At the rigid-ion Morse (force field) level, ilmenite-type MgSnO3 (R-3) shows a volume of 11.5 Å3/atom.

At the PET-MAD-S 1.6 (machine-learned potential) level, a (111)-oriented surface of Mg3P2 (Pn-3m) (7.0 Å film) shows a surface energy σ of 0.52 J/m^2.